Simulation summary

1. Cd3ZnSeTe3 (R3m), Ga substituting for Cd (site 3 of 3), 1 in 12: GGA-PBEsol (remark: doubtful: it includes the strain energy of another functional's geometry) energy of substitution 0.64 eV
2. orthorhombic MnCoB4 (Pmm2, #25), Ru on the Co site (RuCo), 1/4 substitution: MACE-MPA-0 (machine-learned potential) energy of substitution 0.05 eV
3. HfZr3 (P63/mmc), Ta substituting for Hf, 1 in 6: GGA-PBEsol energy of substitution 0.69 eV
4. trigonal ordered CuCl0.75Br0.25 (P3m1, #156), S on the Cl site (SCl) (site 3 of 3), 1/12 substitution: GGA-PBEsol energy of substitution 0.15 eV
5. rhombohedral Ag2Nb4O11 (R3c, #161), Cl on the O site (ClO) (site 5 of 5), 1/22 substitution: MACE-MPA-0+D3(BJ) (machine-learned potential) energy of substitution 3.12 eV
6. orthorhombic ordered Hf0.5Ti0.5O2 (P2_12_12, #18), Bi on the Ti site (BiTi), 1/4 substitution: GGA-PBE (remark: doubtful) energy of substitution 6.63 eV
7. rhombohedral ordered YSc0.5Ga0.5N2 (R-3m, #166), Ca on the Y site (CaY), 1/8 substitution: GGA-PBEsol energy of substitution 2.38 eV
8. rhombohedral ordered MgGe0.5Si0.5O3 (R3, #146), Sb on the Ge site (SbGe), 1/4 substitution: GGA-PBE (remark: doubtful) energy of substitution 2.75 eV
9. ZrO2 (P42/nmc), Cl substituting for O, 1 in 16: GGA-PBEsol energy of substitution 6.42 eV
10. In4PN3 (P-43m), Te substituting for P, 1 in 4: GGA-PBE (remark: doubtful) energy of substitution 0.70 eV
11. triclinic Bi3SbSeTe5 (P1, #1), Sn on the Bi site (SnBi) (next to 1 Se and 5 Te), 1/9 substitution: PBE+D3(BJ) (remark: doubtful) energy of substitution 0.04 eV
12. SnSi4C5 (P3m1), Ge substituting for Si (site 3 of 4), 1 in 12: GGA-PBEsol energy of substitution 1.13 eV
13. trigonal ordered Cd0.5Zn0.5Se (P3m1, #156), I on the Se site (ISe) (next to 3 Cd and 1 Zn), 1/18 substitution: PBE+D3 (remark: doubtful: it includes the strain energy of another functional's geometry) energy of substitution 1.18 eV
14. hexagonal ordered W0.5Mo0.5S2 (P-6m2, #187), Sb on the W site (SbW), 1/4 substitution: r2SCAN+rVV10 (remark: doubtful: it includes the strain energy of another functional's geometry) energy of substitution 5.69 eV
15. tetragonal CuKH3 (I4/mcm), rubidium atom occupying a potassium lattice site, 1 in 8: DFT-LDA (remark: doubtful: it includes the strain energy of another functional's geometry) energy of substitution 0.19 eV
16. B1 lanthanum monotelluride, Y on the La site (YLa), 1/16 substitution: PET-MAD-S 1.6 (machine-learned potential) energy of substitution 0.66 eV
17. rhombohedral ordered Sn0.3Si0.7 (R3m, #160), Bi on the Sn site (BiSn) (site 2 of 3), 1/12 substitution: DFT-LDA (remark: doubtful: it includes the strain energy of another functional's geometry) energy of substitution 1.01 eV
18. monoclinic Nb5C2N3 (Cm, #8), Ti on the Nb site (TiNb) (site 3 of 5), 1/15 substitution: GGA-PBE energy of substitution 0.00 eV
19. orthorhombic RuIrO4 (Cmmm, #65), N on the O site (NO) (next to 2 Ir and 1 Ru), doped at 1 in 16, biaxially strained by -1.5% in the (100) plane (tetragonal {110}): SevenNet-l3i5 (machine-learned potential) energy of substitution 2.50 eV
20. trigonal ordered Zr0.5Ti0.5SeS (P3m1, #156), I on the S site (IS) (site 3 of 4), 1/12 substitution: DFT-LDA (remark: doubtful: it includes the strain energy of another functional's geometry) energy of substitution 0.28 eV
21. orthorhombic CoCuSi2 (Pmc2_1, #26), Pd on the Co site (PdCo), 1/8 substitution: r2SCAN+rVV10 (remark: doubtful: it includes the strain energy of another functional's geometry) energy of substitution 0.28 eV
22. monoclinic Mo3S4SeTe (Cm, #8), Br on the S site (BrS) (site 1 of 4), 1/20 substitution: DFT-LDA (remark: doubtful: it includes the strain energy of another functional's geometry) energy of substitution 1.42 eV
23. wurtzite ZnS (P63mc), Al substituting for Zn, 1 in 18: r²SCAN energy of substitution 1.37 eV
24. SnSi2 (P3m1), Co substituting for Si (site 6 of 8), 1 in 32: PET-OMat-S (machine-learned potential) energy of substitution 1.35 eV
25. rhombohedral ScGeSbTe4 (R3m, #160), Sn on the Sb site (SnSb), 1/4 substitution: rVV10 energy of substitution -0.63 eV
26. monoclinic AlBN2 (Cm, #8), O on the N site (ON) (site 5 of 6), 1/18 substitution: MACE-MPA-0 (machine-learned potential) (remark: doubtful: it includes the strain energy of another functional's geometry) energy of substitution -3.31 eV
27. trigonal TiSn2S3Se3 (P3m1, #156), Bi on the Sn site (BiSn) (site 2 of 2), 1/8 substitution: PBE+D3(BJ) energy of substitution 1.22 eV
28. cubic ordered AlSb0.75As0.25 (P-43m, #215), Ge on the Sb site (GeSb), 1/12 substitution: PET-OMAD-S (machine-learned potential) energy of substitution 0.67 eV
29. vacancy-ordered double perovskite cesium tellurium iodide, Hf on the Te site (HfTe), 1/4 substitution: optB88-vdW energy of substitution -4.32 eV
30. hexagonal ordered MoS1.5Se0.5 (P-6m2, #187), Fe on the Mo site (FeMo) (site 1 of 3), 1/12 substitution: MACE-MPA-0+D3(BJ) (machine-learned potential) energy of substitution 2.09 eV
31. triclinic MgAl4 (P-1, #2), Pb on the Mg site (PbMg), 1/7 substitution: PET-OMat-S (machine-learned potential) energy of substitution 0.93 eV
32. rhombohedral ordered AlAs0.5Sb0.5 (R3m, #160), Cd on the Al site (CdAl) (next to 3 As and 1 Sb), 1/14 substitution: PET-MAD-S 1.6 (machine-learned potential) energy of substitution 0.63 eV